Calculated properties

[RPBE] W (Im3̄m), periodically ordered alloy containing 1 Rh_W per 16 W lattice sites, W₁₅Rh cell in Pm-3m, no net charge, uniaxial-stress tension in [100], other stress components zero (remark: not checked against measurements; earlier instabilities weren't tested): tensile σ_ideal (first true-stress peak) = 21.5 GPa, engineering strain at the peak of the tensile stress–strain curve = 12.5 %, change in ideal tensile strength relative to the pure host = -21.4 %
[PBEsol] fcc Cu Σ5(310)[001] symmetric tilt grain boundary with substitutional Sc, 0.20 nm² of boundary per Sc atom, tensile test along the boundary normal at T = 0 K, in-plane lattice constants held fixed, 40-site bicrystal, shortest in-plane dimension 3.6 Å, boundary separation 12 Å (remark: not checked against measurements; usually a few % past an instability): ideal tensile strength (maximum normal stress) = 19.4 GPa